rhombohedral F6GaMo (space group R-3, no. 148); r2SCAN+U; elastic constant C15 -12.6 GPa
Li2NpSnCl8 (space group P-1); r2SCAN+rVV10 shifted to the HSE06 gap; theoretical offset of the absorption onset above the band gap 0.15 eV; absorption threshold for vertical transitions at α = 10 μm⁻¹ 4.81 eV; α_dir(589 nm) 0.00 per μm; ideal solar cell efficiency for a 0.5 μm thick absorber with direct absorption only 11.6 %
tetragonal Ge2Mn2Pr (space group I4/mmm, no. 139); r²SCAN (remark: 4f moments left out); d ln μ/d ln V of the magnetic moment μ 0.58; B 81.2 GPa
orthorhombic Ge4Ir4Mg3 (space group Immm, no. 71); r²SCAN; density of states at the Fermi level with spin-orbit coupling 0.27 per eV per atom
rhombohedral Cu4Pt3 (space group R3, no. 146); r²SCAN; average Bader volume of Pt 16.8 Å³; average Bader volume of Cu 10.8 Å³
LiMgPdF6 (space group P42nm); r²SCAN; m*_DOS (electrons) 7.2 m0; conduction band effective density of states N_c at 300 K 4.8e+20 cm⁻³; ΔE to next CB (same spin) 0.00 eV; spin splitting between the conduction band edges 0.56 eV; hole DOS effective mass 25 m0; effective valence band density of states (300 K) 3.2e+21 cm⁻³
trigonal AsKO6Se (space group P312, no. 149); r²SCAN; average volume per atom 13.6 Å3/atom
orthorhombic MgSO3 (magnesium sulfite) (space group Pnma, no. 62); r²SCAN; average Bader volume of Mg 5.1 Å³; average Bader volume of S 11.6 Å³; average Bader volume of O 15.7 Å³